{"formula": "Pt-Zn compound Pt7Zn2", "sg": "P-31m", "xc": "PET-OMAD-S (machine-learned potential)", "Hill-averaged shear modulus GH [GPa]": 68.56, "Young's modulus (Voigt–Reuss–Hill average) [GPa]": 187.0, "C11 [GPa]": 354.8, "C12 [GPa]": 174.7, "C13 [GPa]": 166.8, "C33 [GPa]": 336.9}
{"formula": "Sc-Ru-Ir compound Sc3Ru2Ir", "sg": "P4/mmm", "xc": "PET-OMAD-S (machine-learned potential)", "Hill-averaged shear modulus GH [GPa]": 60.82, "Young's modulus (Voigt–Reuss–Hill average) [GPa]": 160.5, "C11 [GPa]": 247.5, "C12 [GPa]": 100.6, "C13 [GPa]": 95.79, "C33 [GPa]": 255.5}
{"formula": "Hf4Ti3N7", "sg": "R3m", "xc": "MACE-MPA-0 (machine-learned potential)", "Hill-averaged shear modulus GH [GPa]": 141.8, "Young's modulus (Voigt–Reuss–Hill average) [GPa]": 361.3, "C11 [GPa]": 456.8, "C12 [GPa]": 169.3, "C13 [GPa]": 180.8, "C33 [GPa]": 419.0}
{"formula": "lead tin oxide PbSnO3", "sg": "R3c", "xc": "HSE", "Hill-averaged shear modulus GH [GPa]": 70.34, "Young's modulus (Voigt–Reuss–Hill average) [GPa]": 178.8, "C11 [GPa]": 249.6, "C12 [GPa]": 110.2, "C13 [GPa]": 66.95, "C33 [GPa]": 200.3}
{"formula": "AsP3", "sg": "R3", "xc": "HSE", "Hill-averaged shear modulus GH [GPa]": 26.06, "Young's modulus (Voigt–Reuss–Hill average) [GPa]": 65.03, "C11 [GPa]": 80.91, "C12 [GPa]": 25.14, "C13 [GPa]": 30.29, "C33 [GPa]": 56.68}
{"formula": "cadmium bismuth antimonide CdBiSb", "sg": "P3m1", "xc": "PET-OMat-S (machine-learned potential)", "Hill-averaged shear modulus GH [GPa]": 7.75, "Young's modulus (Voigt–Reuss–Hill average) [GPa]": 21.29, "C11 [GPa]": 44.77, "C12 [GPa]": 28.13, "C13 [GPa]": 24.21, "C33 [GPa]": 26.69}
{"formula": "SiGe4C3", "sg": "I-42m", "xc": "GFN1-xTB (tight binding)", "Hill-averaged shear modulus GH [GPa]": 67.97, "Young's modulus (Voigt–Reuss–Hill average) [GPa]": 172.3, "C11 [GPa]": 192.2, "C12 [GPa]": 86.47, "C13 [GPa]": 90.32, "C33 [GPa]": 193.9}
{"formula": "titanium vanadium nitride TiVN", "sg": "P21/c", "xc": "SevenNet-l3i5 (machine-learned potential)", "Hill-averaged shear modulus GH [GPa]": 96.14, "Young's modulus (Voigt–Reuss–Hill average) [GPa]": 256.6, "Poisson's ratio νH in the Hill approximation": 0.335, "longitudinal wave speed cL in a polycrystal [km s⁻¹]": 8.414, "polycrystalline transverse sound velocity [km s⁻¹]": 4.197, "Debye temperature from elastic constants [K]": 622.1}